Simulation summary

fcc Co(111) on trigonal La2O3(0001) / r2SCAN+rVV10 with HSE06 band edges (remark: this method failed a lab check: a barrier's change between two metals on one substrate) / electron barrier: 1.78 eV / hole barrier: 3.49 eV
ZnTiO3(10−14)–Zn(0001) interface / r2SCAN+rVV10 with HSE06 band edges / electron barrier: 0.843 eV
AuAs2 (C2/c) / r²SCAN / magnetic moment: 0.00 μB per atom
GaN/Ga0.3125Al0.6875N interface, (10−10) orientation, at the in-plane lattice constant of GaN / HSE06 with spin–orbit coupling (remark: this method failed a lab check: barrier for holes) / hole barrier from the first layer into the second: 0.361 eV
1L-WSSe (S side down) supported on TaS2 / r2SCAN+rVV10 / unrelaxed work of separation: 0.323 J/m² / spacing: 3.22 Å / work function of the contact: 6.13 eV / change of vacuum level on adding the sheet: -1.01 eV
ScSe(100) on top of Sb2Se3(100), lattice match 2 / r2SCAN+rVV10 / shortest distance across: 2.59 Å / interface dipole: -0.626 eV
Pt(111) on top of CaH2(100) / r2SCAN+rVV10 / shortest distance across: 1.57 Å / interface dipole: 2.22 eV
BaMgF4(010) on top of BaZrO3(110) / r2SCAN+rVV10 / work of separation: 0.951 J/m² / shortest distance across: 2.56 Å / interface dipole: 0.286 eV
4H SiC(11-20)/rhombohedral Ga2O3(01-12) / r2SCAN+rVV10 with HSE06 band edges / valence offset (film less substrate): 2.43 eV / conduction offset (film less substrate): 0.937 eV
CoSi2(111) on top of LuNbO4(110), lattice match 3 / r2SCAN+rVV10 (remark: this method failed a lab check: work of separation) / work of separation: 1.15 J/m²
AlInAs2(112) [zincblende (110)]/hexagonal MoS2(0001) / r2SCAN+rVV10 with HSE06 band edges / valence offset (film less substrate): 0.279 eV / conduction offset (film less substrate): 0.231 eV
Pm-3m PrMg(100) on R-3 La4Ti3O12(10-14), fit 2 / r2SCAN+rVV10 with HSE06 band edges (remark: this method failed a lab check: a barrier's change between two metals on one substrate; 4f levels left out) / electron barrier: 0.619 eV / hole barrier: 3.88 eV
Bi2Se3O10(11-1)/MgO(100) / r2SCAN+rVV10 with HSE06 band edges / valence offset (film less substrate): -1.14 eV / conduction offset (film less substrate): -3.14 eV
ThRh3(110) on LaSb5O12(10-14) / r2SCAN+rVV10 with HSE06 band edges (remark: this method failed a lab check: a barrier's change between two metals on one substrate) / electron barrier: 1.69 eV / hole barrier: 3.02 eV
TiAl(110) on top of Nd2O2Te(102) / r2SCAN+rVV10 / shortest distance across: 1.92 Å / interface dipole: 1.81 eV
V3Sb(100) on top of Al(111), lattice match 3 / r2SCAN+rVV10 / work of separation: 3.11 J/m² / shortest distance across: 2.42 Å / contact potential: -0.625 eV
P-3m1 Sb2Te(0001) on Fm-3m CeO2(111) / r2SCAN+rVV10 with HSE06 band edges (remark: this method failed a lab check: a barrier's change between two metals on one substrate) / electron barrier: 1.08 eV / hole barrier: 2.40 eV
CsAgO(100) on top of LaYO3(110) / r2SCAN+rVV10 / work of separation: 1.03 J/m² / shortest distance across: 2.20 Å / interface dipole: -0.902 eV
HoNiSb(110)/Ca2Ta2O7(110) / r2SCAN+rVV10 with HSE06 band edges (remark: 4f levels left out) / valence offset (film less substrate): 3.34 eV / conduction offset (film less substrate): 0.0419 eV
SrRuO3(010) on NdOBr(001) / r2SCAN+rVV10 with HSE06 band edges (remark: this method failed a lab check: a barrier's change between two metals on one substrate; 4f levels left out) / electron barrier: 1.39 eV / hole barrier: 4.11 eV
Ge/Hg0.125Cd0.3125Mg0.5625S interface, (110) orientation, at the in-plane lattice constant of Ge / HSE06 with spin–orbit coupling (remark: this method failed a lab check: barrier for electrons) / electron barrier from the first layer into the second: -0.213 eV
P4/nmm SrTiN2(001) on F-43m ZnS(100) / r2SCAN+rVV10 / work of separation: 1.35 J/m² / shortest distance across: 1.95 Å / interface dipole: -2.33 eV
Pnma Co2Si(100) on Pnnm OsAs2(010) / r2SCAN+rVV10 (remark: this method failed a lab check: work of separation) / work of separation: 3.14 J/m²
(110)-oriented MgZnSe2 surface (I-42d) / r²SCAN / surface energy: 0.48 J/m²